Compound & Space group & System & Method & Result \\
\hline
SrB$_{2}$MnO$_{6}$ & R$\bar{3}$ & neutral vacancy on the Sr sublattice, 40-atom host supercell & HSE06 & calculated largest energy gap near the Fermi level 2.683 eV; calculated electronic gap between occupied and empty levels 0.219 eV; total spin moment m$_{s}$ of the cell 10 Bohr magnetons; maximum spin magnetic moment on a single atom 3.065 Bohr magnetons \\
GaAl$_{7}$Sb$_{8}$ & Cm & - & HSE06 & calculated largest energy gap near the Fermi level 1.642 eV; calculated electronic gap between occupied and empty levels 1.642 eV \\